* monoclinic Pd5Au7 [#12]: r2SCAN+rVV10 mass density 16.37 g cm⁻³, energy above the convex hull of competing phases 29 meV per atom, cohesive energy 4.15 eV/atom, density of states at the Fermi energy 0.36 per eV per atom
* famatinite-type Cu3AsSe4: r²SCAN mass density 5.64 g cm⁻³, energy above the convex hull of competing phases -8 meV per atom, cohesive energy 3.28 eV/atom, density of states at the Fermi energy 0.25 per eV per atom; vs experimental value: density = 5.61 g/cm³
* hexagonal Ti6SiC4 [#194]: r²SCAN mass density 4.56 g cm⁻³, energy above the convex hull of competing phases 65 meV per atom, cohesive energy 6.64 eV/atom, density of states at the Fermi energy 0.46 per eV per atom
* Cu2HgSiSe3S [Cm]: r²SCAN mass density 5.99 g cm⁻³, energy above the convex hull of competing phases 11 meV per atom, cohesive energy 3.32 eV/atom